deposition of solid Mo from gaseous Mo(C6H6)2 and CH3CH2OH by Mo(C6H6)2 + 6 CH3CH2OH → Mo + 6 CH3CHO + 6 C2H4, with all other species gaseous by ωB97M(2) with measured sublimation enthalpies (remark: the same calculation in ωB97M-V missed its lab check) => heat of reaction at 298 K (ΔH) 4.75 eV